[r2SCAN] Nb4Rh5As5 in I-4, No. 82: effective hole mass parallel to the ab plane = 3.6 m0, effective hole mass along the crystallographic c axis = 1.0 m0
[r²SCAN+U] NaLiNi(PO4)F in P21/c: size of the Li NMR quadrupolar coupling CQ = 0.115 MHz, highest nuclear quadrupole resonance frequency of lithium = 0.064 MHz, Vzz at the Ni nucleus = -2.44 ×10²¹ V/m², EFG asymmetry parameter η at the Ni site = 0.17, size of the Ni NMR quadrupolar coupling CQ = 9.56 MHz, highest nuclear quadrupole resonance frequency of nickel = 4.80 MHz
[r2SCAN] La2Cu5Si3 in Ibam: ε″ (interband, 0.5 eV) = 95, ε″ (interband, 0.75 eV) = 45, ε″ (interband, 1 eV) = 32, ε″ (interband, 1.25 eV) = 22, ε″ (interband, 1.5 eV) = 14, ε″ (interband, 2 eV) = 9.7
[r2SCAN] K3LuGe2O7 in P63/mmc, No. 194: mean Bader effective charge QB of K = 0.86 e, mean Bader effective charge QB of Lu = 2.26 e, mean Bader effective charge QB of Ge = 2.46 e, mean Bader effective charge QB of O = -1.39 e
[r2SCAN] Na6BaHg2 in P4/mmm, No. 123: N(EF) = 0.61 per eV per atom
[r²SCAN+rVV10] K2NpPuBr8 in P-1, No. 2: average volume per atom = 37.2 Å³ per atom
[r²SCAN+rVV10] C4H10Cl2S2Zn in P21/c, No. 14: distance to the convex hull = 27 meV atom⁻¹, crystal binding energy relative to isolated atoms = 3.77 eV atom⁻¹, density = 1.87 g/cc
[r2SCAN] La2Au4Zn3Ga in P-4m2: ε″ (interband, 3 eV) = 5.6, ε″ (interband, 5 eV) = 7.4
[r²SCAN+rVV10] ZrTa2Te6 in C2/m, No. 12: N(EF) = 0.61 per eV per atom
[r2SCAN] Ti4AuC2Sb in P-6m2: dNN(Ti–C) = 2.14 angstrom, dNN(Ti–Au) = 2.85 angstrom, dNN(Ti–Sb) = 2.89 angstrom
[r2SCAN] Ce2PuS6 in Immm, No. 71: maximum spin moment within an atomic sphere = 4.10 μB
[r2SCAN] Ca2Zn4Ga3Ge in P-4m2: bare Drude plasma energy = 5.66 eV, unscreened plasma energy (minimum over polarisation directions) = 4.44 eV, lowest plasmon frequency = 13.13 eV, localised surface plasmon Q factor (−ε1/ε2) for 633 nm light = 0.07, total solar absorptance of an opaque surface = 37 %, T_lum (film thickness 10 nm) = 23 %